crystal  system  functional  remark  result
free pair of neutral selenium and cesium atoms  lowest electronic state found, classical scattering, repulsive part of the potential, vs. center-of-mass energy  scalar-relativistic PBE0  not checked against measurements  momentum-transfer cross section (at 100 eV) 5.45 Å²; momentum-transfer cross section (at 300 eV) 3.32 Å²; momentum-transfer cross section (at 1000 eV) 1.80 Å²; momentum-transfer cross section (at 3000 eV) 0.937 Å²
free pair of neutral potassium and hafnium atoms  lowest electronic state found, classical scattering, repulsive part of the potential, vs. center-of-mass energy  scalar-relativistic ωB97M-V  not checked against measurements  momentum-transfer cross section (at 100 eV) 4.37 Å²; momentum-transfer cross section (at 300 eV) 2.63 Å²; momentum-transfer cross section (at 1000 eV) 1.40 Å²; momentum-transfer cross section (at 3000 eV) 0.730 Å²
free pair of neutral lithium and gold atoms  lowest electronic state found, classical scattering, repulsive part of the potential, vs. center-of-mass energy  scalar-relativistic r2SCAN  not checked against measurements  momentum-transfer cross section (at 100 eV) 2.21 Å²; momentum-transfer cross section (at 300 eV) 1.19 Å²; momentum-transfer cross section (at 1000 eV) 0.543 Å²; momentum-transfer cross section (at 3000 eV) 0.230 Å²
free pair of neutral vanadium and rhodium atoms  lowest electronic state found, classical scattering, repulsive part of the potential, vs. center-of-mass energy  scalar-relativistic MP2  not checked against measurements; less sure, as one determinant describes the pair poorly; far from CCSD(T), as second order isn't enough  momentum-transfer cross section (at 100 eV) 3.61 Å²; momentum-transfer cross section (at 300 eV) 2.36 Å²; momentum-transfer cross section (at 1000 eV) 1.36 Å²; momentum-transfer cross section (at 3000 eV) 0.705 Å²
free pair of neutral vanadium and antimony atoms  lowest electronic state found, classical scattering, repulsive part of the potential, vs. center-of-mass energy  scalar-relativistic PBE0  not checked against measurements  momentum-transfer cross section (at 100 eV) 4.63 Å²; momentum-transfer cross section (at 300 eV) 2.82 Å²; momentum-transfer cross section (at 1000 eV) 1.45 Å²; momentum-transfer cross section (at 3000 eV) 0.754 Å²
an isolated pair of neutral Ar and K atoms  lowest electronic state found, classical scattering by the repulsive part of the potential, by centre-of-mass energy  scalar-relativistic PBE0  not checked against measurements  momentum-transfer cross section (at 100 eV) 3.79 Å²; momentum-transfer cross section (at 300 eV) 2.07 Å²; momentum-transfer cross section (at 1000 eV) 0.917 Å²; momentum-transfer cross section (at 3000 eV) 0.395 Å²
isolated system of two neutral mercury atoms  lowest electronic state found, classical scattering, repulsive part of the potential, vs. center-of-mass energy  scalar-relativistic CCSD(T)  not checked against measurements  momentum-transfer cross section (at 100 eV) 6.32 Å²; momentum-transfer cross section (at 300 eV) 4.16 Å²
free pair of neutral molybdenum and gold atoms  lowest electronic state found, classical scattering, repulsive part of the potential, vs. center-of-mass energy  scalar-relativistic Hartree-Fock  not checked against measurements  momentum-transfer cross section (at 100 eV) 5.30 Å²; momentum-transfer cross section (at 300 eV) 3.43 Å²; momentum-transfer cross section (at 1000 eV) 2.02 Å²; momentum-transfer cross section (at 3000 eV) 1.13 Å²
an isolated pair of neutral Cl and Ca atoms  lowest electronic state found, classical scattering by the repulsive part of the potential, by centre-of-mass energy  scalar-relativistic CCSD(T)  not checked against measurements; less sure, as one determinant describes the pair poorly  momentum-transfer cross section (at 1000 eV) 0.902 Å²; momentum-transfer cross section (at 3000 eV) 0.391 Å²
free pair of neutral beryllium and antimony atoms  lowest electronic state found, classical scattering, repulsive part of the potential, vs. center-of-mass energy  scalar-relativistic ωB97M-V  not checked against measurements  momentum-transfer cross section (at 100 eV) 2.53 Å²; momentum-transfer cross section (at 300 eV) 1.37 Å²; momentum-transfer cross section (at 1000 eV) 0.604 Å²; momentum-transfer cross section (at 3000 eV) 0.248 Å²
free pair of neutral chlorine and bismuth atoms  lowest electronic state found, classical scattering, repulsive part of the potential, vs. center-of-mass energy  scalar-relativistic PBE0  not checked against measurements  momentum-transfer cross section (at 100 eV) 4.83 Å²; momentum-transfer cross section (at 300 eV) 2.93 Å²; momentum-transfer cross section (at 1000 eV) 1.55 Å²; momentum-transfer cross section (at 3000 eV) 0.787 Å²
free pair of neutral germanium and barium atoms  lowest electronic state found, classical scattering, repulsive part of the potential, vs. center-of-mass energy  scalar-relativistic MP2  not checked against measurements  momentum-transfer cross section (at 100 eV) 5.11 Å²; momentum-transfer cross section (at 300 eV) 3.13 Å²; momentum-transfer cross section (at 1000 eV) 1.72 Å²; momentum-transfer cross section (at 3000 eV) 0.903 Å²
an isolated pair of neutral O and Cs atoms  lowest electronic state found, classical scattering by the repulsive part of the potential, by centre-of-mass energy  scalar-relativistic Hartree-Fock  not checked against measurements  momentum-transfer cross section (at 100 eV) 3.22 Å²; momentum-transfer cross section (at 300 eV) 1.96 Å²; momentum-transfer cross section (at 1000 eV) 0.941 Å²; momentum-transfer cross section (at 3000 eV) 0.430 Å²
an isolated pair of neutral Sb and Bi atoms  lowest electronic state found, classical scattering by the repulsive part of the potential, by centre-of-mass energy  scalar-relativistic r2SCAN  not checked against measurements  momentum-transfer cross section (at 100 eV) 6.11 Å²; momentum-transfer cross section (at 300 eV) 4.03 Å²; momentum-transfer cross section (at 1000 eV) 2.35 Å²; momentum-transfer cross section (at 3000 eV) 1.31 Å²
an isolated pair of neutral Na and Ni atoms  lowest electronic state found, classical scattering by the repulsive part of the potential, by centre-of-mass energy  scalar-relativistic MP2  not checked against measurements; less sure, as one determinant describes the pair poorly  momentum-transfer cross section (at 100 eV) 2.67 Å²; momentum-transfer cross section (at 300 eV) 1.55 Å²; momentum-transfer cross section (at 1000 eV) 0.729 Å²; momentum-transfer cross section (at 3000 eV) 0.338 Å²
an isolated pair of neutral Xe and Cs atoms  lowest electronic state found, classical scattering by the repulsive part of the potential, by centre-of-mass energy  scalar-relativistic ωB97M-V  not checked against measurements  momentum-transfer cross section (at 100 eV) 7.19 Å²; momentum-transfer cross section (at 300 eV) 4.21 Å²; momentum-transfer cross section (at 1000 eV) 2.23 Å²; momentum-transfer cross section (at 3000 eV) 1.16 Å²
isolated system of two neutral yttrium atoms  lowest electronic state found, classical scattering, repulsive part of the potential, vs. center-of-mass energy  scalar-relativistic CCSD(T)  not checked against measurements  momentum-transfer cross section (at 100 eV) 5.08 Å²; momentum-transfer cross section (at 300 eV) 3.14 Å²; momentum-transfer cross section (at 1000 eV) 1.65 Å²
free pair of neutral calcium and tungsten atoms  lowest electronic state found, classical scattering, repulsive part of the potential, vs. center-of-mass energy  scalar-relativistic LDA  not checked against measurements  momentum-transfer cross section (at 100 eV) 4.14 Å²; momentum-transfer cross section (at 300 eV) 2.61 Å²; momentum-transfer cross section (at 1000 eV) 1.45 Å²; momentum-transfer cross section (at 3000 eV) 0.760 Å²
free pair of neutral chromium and thallium atoms  lowest electronic state found, classical scattering, repulsive part of the potential, vs. center-of-mass energy  scalar-relativistic LDA  not checked against measurements  momentum-transfer cross section (at 100 eV) 4.75 Å²; momentum-transfer cross section (at 300 eV) 2.92 Å²; momentum-transfer cross section (at 1000 eV) 1.62 Å²; momentum-transfer cross section (at 3000 eV) 0.884 Å²
free pair of neutral cobalt and lanthanum atoms  lowest electronic state found, classical scattering, repulsive part of the potential, vs. center-of-mass energy  scalar-relativistic ωB97M-V  not checked against measurements  momentum-transfer cross section (at 100 eV) 3.97 Å²; momentum-transfer cross section (at 300 eV) 2.65 Å²; momentum-transfer cross section (at 1000 eV) 1.53 Å²; momentum-transfer cross section (at 3000 eV) 0.817 Å²
free pair of neutral silicon and chlorine atoms  lowest electronic state found, classical scattering, repulsive part of the potential, vs. center-of-mass energy  scalar-relativistic LDA  not checked against measurements  momentum-transfer cross section (at 100 eV) 3.12 Å²; momentum-transfer cross section (at 300 eV) 1.66 Å²; momentum-transfer cross section (at 1000 eV) 0.740 Å²; momentum-transfer cross section (at 3000 eV) 0.308 Å²
free pair of neutral helium and rhenium atoms  lowest electronic state found, classical scattering, repulsive part of the potential, vs. center-of-mass energy  scalar-relativistic r2SCAN  not checked against measurements  momentum-transfer cross section (at 100 eV) 1.72 Å²; momentum-transfer cross section (at 300 eV) 0.907 Å²; momentum-transfer cross section (at 1000 eV) 0.392 Å²; momentum-transfer cross section (at 3000 eV) 0.158 Å²
an isolated pair of neutral H and Re atoms  lowest electronic state found, classical scattering by the repulsive part of the potential, by centre-of-mass energy  scalar-relativistic MP2  not checked against measurements  momentum-transfer cross section (at 100 eV) 1.19 Å²; momentum-transfer cross section (at 300 eV) 0.585 Å²; momentum-transfer cross section (at 1000 eV) 0.227 Å²; momentum-transfer cross section (at 3000 eV) 0.0841 Å²
free pair of neutral oxygen and calcium atoms  lowest electronic state found, classical scattering, repulsive part of the potential, vs. center-of-mass energy  scalar-relativistic PBE0  not checked against measurements  momentum-transfer cross section (at 100 eV) 2.06 Å²; momentum-transfer cross section (at 300 eV) 1.22 Å²; momentum-transfer cross section (at 1000 eV) 0.559 Å²; momentum-transfer cross section (at 3000 eV) 0.223 Å²